{"formula": "monoclinic AuAsCO", "sg": "P21/m, No. 11", "xc": "HSE06+D3(BJ)", "electron effective mass [m₀]": 0.63}
{"formula": "tetragonal Al3P2As", "sg": "I-4m2, No. 119", "xc": "SCAN+rVV10", "remark": "doubtful", "electron effective mass [m₀]": 0.32}
{"formula": "Rb4MgP2", "sg": "R-3m", "xc": "HSEsol", "electron effective mass [m₀]": 0.24}
{"formula": "monoclinic AcLaTl2Se4", "sg": "P2/m, No. 10", "xc": "GGA-PBEsol", "electron effective mass [m₀]": 0.90}
{"formula": "monoclinic ordered CdGe0.5Si0.5AsP", "sg": "C2, No. 5", "xc": "GGA-PBEsol", "electron effective mass [m₀]": 0.07}
{"formula": "trigonal Hg2Zn4S3Se3", "sg": "P3m1, No. 156", "xc": "GGA-PBEsol", "electron effective mass [m₀]": 0.06}
{"formula": "orthorhombic MgSc2O4", "sg": "Cmce, No. 64", "xc": "HSE", "electron effective mass [m₀]": 1.07}
{"formula": "monoclinic AuCd2InSe4", "sg": "Cm, No. 8", "xc": "HSE", "electron effective mass [m₀]": 0.08}
{"formula": "triclinic Ag2HgGeTeSSe2", "sg": "P1, No. 1", "xc": "MS1", "remark": "doubtful: the gap is so narrow that the bands may be inverted", "electron effective mass [m₀]": 0.09}
{"formula": "NaRhTe2", "sg": "R-3m", "xc": "TM", "remark": "doubtful: the gap is so narrow that the bands may be inverted", "electron effective mass [m₀]": 0.39}
{"formula": "monoclinic ordered In0.8Al0.2Sb0.6P0.4", "sg": "Cm, No. 8", "xc": "r2SCAN+D3(BJ)", "electron effective mass [m₀]": 0.05}
{"formula": "monoclinic ScIn2YN4", "sg": "C2/m, No. 12", "xc": "MS0", "electron effective mass [m₀]": 0.21}
{"formula": "SrGeSSe", "sg": "P4/mmm", "xc": "GGA-PBEsol", "electron effective mass [m₀]": 0.16}
{"formula": "triclinic ZnIn3AsTe4", "sg": "P1, No. 1", "xc": "GGA-PBEsol", "electron effective mass [m₀]": 0.06}
{"formula": "monoclinic SrSnS2", "sg": "Pm, No. 6", "xc": "GGA-PBEsol", "remark": "doubtful: the gap is so narrow that the bands may be inverted", "electron effective mass [m₀]": 0.10}
{"formula": "rhombohedral CaMgSn2O6", "sg": "R3, No. 146", "xc": "r2SCAN+D3(BJ)", "electron effective mass [m₀]": 0.34}
{"formula": "orthorhombic ordered Ca0.75Sr0.25O", "sg": "Cmmm, No. 65", "xc": "vdW-DF-cx", "remark": "doubtful", "electron effective mass [m₀]": 0.55}
{"formula": "orthorhombic KScHf2O6", "sg": "Imm2, No. 44", "xc": "GGA-PBEsol", "electron effective mass [m₀]": 1.60}
{"formula": "tetragonal LiYF4", "sg": "P4/mmm, No. 123", "xc": "LDA", "remark": "doubtful", "electron effective mass [m₀]": 1.10}
{"formula": "trigonal ScAuS2", "sg": "P3m1, No. 156", "xc": "GGA-PBEsol", "electron effective mass [m₀]": 0.79}
{"formula": "orthorhombic ordered GaP0.8As0.2", "sg": "Imm2, No. 44", "xc": "LDA", "remark": "doubtful", "electron effective mass [m₀]": 0.34}
{"formula": "rhombohedral ScAs3Te6", "sg": "R3m, No. 160", "xc": "vdW-DF-cx", "remark": "doubtful", "electron effective mass [m₀]": 0.11}
{"formula": "trigonal BaSr2TiSn2O9", "sg": "P3m1, No. 156", "xc": "HSE", "electron effective mass [m₀]": 0.53}
{"formula": "Sr3PbSe4", "sg": "Pmmm", "xc": "GGA-PBEsol", "electron effective mass [m₀]": 0.20}
{"formula": "cubic TiIrCdAl", "sg": "F-43m, No. 216", "xc": "r²SCAN", "electron effective mass [m₀]": 1.57}
{"formula": "monoclinic MgSiO3", "sg": "C2/m, No. 12", "xc": "SCAN+rVV10", "electron effective mass [m₀]": 0.43}
{"formula": "trigonal RbLiGeF6", "sg": "P312, No. 149", "xc": "HSE", "electron effective mass [m₀]": 0.63}
{"formula": "triclinic In2LuAlSe5S", "sg": "P1, No. 1", "xc": "r²SCAN", "electron effective mass [m₀]": 0.15}
{"formula": "tetragonal RbZnP", "sg": "P4/nmm, No. 129", "xc": "TASK", "electron effective mass [m₀]": 0.25}
{"formula": "monoclinic K2CuGaF6", "sg": "C2/m, No. 12", "xc": "TASK", "electron effective mass [m₀]": 1.03}
{"formula": "monoclinic ordered BeSnP1.5As0.5", "sg": "C2, No. 5", "xc": "GGA-PBEsol", "electron effective mass [m₀]": 0.31}
{"formula": "tetragonal YGaV2O8", "sg": "I-4, No. 82", "xc": "AM05", "electron effective mass [m₀]": 3.01}